LDA predicts that TaTiNbMo5 [I4mm] has a density of electronic states g(E) within roughly 0.2 eV on either side of the Fermi level of 0.653 states/eV per atom.

r2SCAN predicts that Be4FeSn [F-43m] has an incompressibility of 156 GPa.

r2SCAN predicts that Ba3Sc4O9 [R-3] (-3% biaxial strain in the (0001) plane, other dimensions held) has an E_strained − E_unstrained of 30.00 meV/atom and a ⟨σ_∥⟩ (tension positive) of -11.16 GPa.

HSE06 predicts that In2Al4As3P3 [P3m1] (-0.75% biaxial strain in the (0001) plane) has a strain along the (0001) plane normal of 0.399 %.

HSE06 predicts that cubic titanium disulphide (-1.6% uniaxial strain along [001]) has a calculated lowest direct band-gap energy E_dir of 0.201 eV.

HISS gives Ti2ZnGa3 [Cmmm] (-1.5% uniaxial strain along [100]) a calculated electronic band gap of 0.00 eV.

rSCAN predicts that Mg2YPO6 [R3] has a harmonic average of the effective mass of holes over crystal directions of 5.871 m0.

SevenNet-l3i5 (machine-learned potential) predicts that CsKSF6 [P312] has a formation energy from the elements of -2.10 eV/atom.